First-principles data

NbVO5 (Cm), at 16 GPa | PBEsol | volume: 11.8 Å³/atom
α-sodium hydroxide | r2SCAN | computed smallest direct gap: 3.418 eV